DFT results

compound  space group  system  method  result
rhombohedral ordered Mg0.375Cd0.625Se2  R-3  temperature: 300  Boltzmann equation in PET-MAD, on a structure that the potential relaxed and DFT didn't  off-diagonal share of the lattice thermal conductivity at 300 K in an MLIP-based BTE calculation 17.15 %; four-phonon scattering rate normalized to the total rate for heat-carrying phonons at 300 K (BTE with MLP force constants) 7.0 %; phonon mean free path at 50% cumulative lattice thermal conductivity at 300 K (BTE, machine-learning potential) 36.0 nm; κ_lat (a axis, 300 K, MLIP-BTE) 1.39 W/(m K); b-axis lattice thermal conductivity at 300 K (machine-learned interatomic potential, phonon BTE) 1.39 W/(m K); phonon thermal conductivity along the c axis at 300 K from the BTE with an ML potential 1.38 W/(m K)
rhombohedral Ni20Ti3P6  R3m  -  r2SCAN, from the Fermi surface  average Drude plasma frequency 1.36 eV
orthorhombic Ga2KRbO4  Pbca  temperature: 300  Boltzmann equation in PET-MAD, on a structure that the potential relaxed and DFT didn't  average phonon thermal conductivity at 300 K from Boltzmann transport with an ML potential 1.15 W/(m K); MLIP-BTE lattice thermal conductivity κ_L in the best-conducting direction at 300 K 1.47 W/(m K); lattice thermal conductivity along the least conductive direction at 300 K (BTE, machine-learned potential) 0.88 W/(m K); highest-to-lowest directional ratio of lattice thermal conductivity κ_l at 300 K obtained by solving the BTE with a machine learning potential (MLP) 1.67; mean lattice contribution to the thermal conductivity at 300 K with all elements monoisotopic (Boltzmann equation, machine-learnt potential) 1.15 W/(m K); MLIP-BTE average phonon linewidth normalized by frequency at 300 K 5.90 %
monoclinic InRbP  C2/m  -  r2SCAN+rVV10  formation energy per atom -0.53 eV/atom